Calculated properties

MnAsS (Pnma) was studied in PBE (remark: not the ground state), where its net spin moment equals 1.33 Bohr magnetons per atom.
Ag2CuAl (C2/c) was studied in r2SCAN, where its ρ equals 8.383 g/cm³, its average distance from each atom to its closest neighbor equals 2.617 Å, its unit cell dimension a equals 9.386 Å, its lattice constant b equals 5.667 Å, its c equals 9.467 Å and its conventional-cell β equals 105.5 degrees.
Within PBE, NbV (Cmmm) (+1.5% shear strain between [100] and [001]) is found to have a density of states within about 0.2 eV of the Fermi energy of 1.601 states/eV per atom, a Fermi velocity averaged over the Fermi surface of 3.994 10⁵ m/s, an E_strained − E_unstrained of -0.011 meV per atom and a shear stress component of 0.053 GPa.
FeCoNi2 (R3m) was studied in MEAM (force field), where its lowest optical phonon frequency at Γ (imaginary shown as negative) equals 94.26 cm-1.
Within PBEsol, HfSnO4 (Cmmm) is found to have a ρ of 8.085 g/cm³, an average distance from each atom to its closest neighbor of 2.075 Å, a unit cell dimension a of 6.780 Å, a lattice constant b of 6.835 Å, a c of 3.202 Å and a d_min(Sn–any atom) of 2.071 Å.
Within MACE-MPA-0 (machine-learned potential), ScVSi2 (Pmma) is found to have a bulk elastic modulus of 109 GPa.
A sheet of MoSSe was studied in PBEsol, where its lowest optical phonon frequency at Γ (imaginary shown as negative) equals 206.4 cm-1.
Within PBE, MnRuCo2Pt2Ni2 (P4/mmm) (-2.4% biaxial strain in the (001) plane) is found to have a net spin moment of 1.07 Bohr magnetons per atom.
Within PBE+D3(BJ), Bi2S3 (R-3m) (-2% uniaxial strain along [11-20]) is found to have an E_strained − E_unstrained of 2.441 meV per atom and a uniaxial stress (+ tensile, − compressive) of -1.478 GPa.
A two-dimensional crystal of WSTe (+0.5% biaxial strain in its plane) was studied in PBE0@PBE (remark: doubtful), where its CBM depth below vacuum equals 2.59 eV.
Within HSE06@PBE, ordered KTa0.5Nb0.5O3 (P4/mmm) (+3% shear strain between [110] and [001]) is found to have a calculated lowest direct band-gap energy E_dir of 3.844 eV.
Within LDA, CrPbO4 (Cmmm) (+1% biaxial strain in the (001) plane, other dimensions held) is found to have a net spin moment of 0.32 Bohr magnetons per atom.
Within r2SCAN, Y2ScAlO6 (I4/m) (at 4 GPa) is found to have a unit cell dimension a of 5.355 Å, a c of 7.637 Å, a ρ of 5.242 g/cm³, an average distance from each atom to its closest neighbor of 1.970 Å and an average Y-site bond length (4 nearest neighbors) of 2.333 Å.
orthorhombic LaScO3 was studied in PW91 (remark: doubtful: it includes the strain energy of another functional's geometry), where its E − E(P3m1) equals -212.8 meV per atom.
PtNi3 (Pmmm) (+2.4% uniaxial strain along [010], other dimensions held) was studied in WC, where its density of states within about 0.2 eV of the Fermi energy equals 1.604 states/eV per atom, its spin polarisation near the Fermi level equals -73.66 % and its largest local magnetic moment (spin contribution) equals 0.707 Bohr magnetons.
La3Ir8Ag (R3m) (+1.5% biaxial strain in the (0001) plane) was studied in r²SCAN+D3(BJ)+SOC, where its density of states within about 0.4 eV of the Fermi energy equals 0.756 states/eV per atom.
Within PET-OMat-S (machine-learned potential), ordered In0.5Al0.5Sb (R3m) (+4.5% shear strain between [1-100] and [0001]) is found to have an E_strained − E_unstrained of 3.914 meV per atom and a shear stress component of 0.831 GPa.
GdYN2 (P-6m2) (at 15 GPa) was studied in PET-OMat-S (machine-learned potential), where its atomic volume equals 16.0 Å³ per atom.
Within PBE, OsPt2 (Immm) (remark: without LO-TO splitting) is found to have a highest-frequency Γ mode without LO–TO splitting of 167 cm-1.
Within LDA, Mn5FeGe2 (Amm2) (+1.5% shear strain between [100] and [010]) is found to have a net spin moment of 1.17 Bohr magnetons per atom.
BaAlGaO3H2 (P-62c) (on the lattice of BaAlGaO3F2) was studied in AM05, where its calculated lowest direct band-gap energy E_dir equals 2.616 eV.
Within r²SCAN+rVV10, SiBr4 (P-43m) is found to have a calculated energy gap of 3.87 eV.
Within r²SCAN+SOC, InGaCdO4 (R3m) (remark: doubtful) is found to have a reciprocal of the direction-averaged inverse hole effective mass of 1.618 m_e.
Within PBEsol, GeSSe (Pc) is found to have an atomic volume of 25.2 Å³ per atom.
Within r2SCAN, thortveitite-type Mg2As2O7 (C2/m) (+1% uniaxial strain along [100]) is found to have an E_strained − E_unstrained of 0.368 meV per atom and a uniaxial stress (+ tensile, − compressive) of 1.219 GPa.
InScZnO4 (R3m) (+0.8% biaxial strain in the (11-20) plane) was studied in PBEsol, where its atomic volume equals 12.7 Å³ per atom.
ErAuH2F2 (R3m) was studied in PBE+D3(BJ), where its atomic volume equals 14.7 Å³ per atom.
Within r2SCAN, MnPBr (Pca21) (spins alternating (001) planes) is found to have a density of states within about 0.4 eV of the Fermi energy of 0.453 states/eV per atom and a largest local magnetic moment (spin contribution) of 3.360 Bohr magnetons.
Within PBE0@PBE, InNbO4 (P-4m2) (at 4 GPa) is found to have a calculated energy gap of 4.68 eV.
SbFeO3 (R3c) was studied in PBEsol (remark: not the ground state; doubtful), where its net spin moment equals 0.96 Bohr magnetons per atom.
Within PBE0@PBE, RbNaO (P4/nmm) is found to have a calculated lowest direct band-gap energy E_dir of 2.993 eV.
PdPtCo2O4 (C2/m) (+2% uniaxial strain along [001]) was studied in PBE, where its first-shell Pt bond distance (max.) equals 2.002 Å and its average strain perpendicular to the loading direction equals -0.464 %.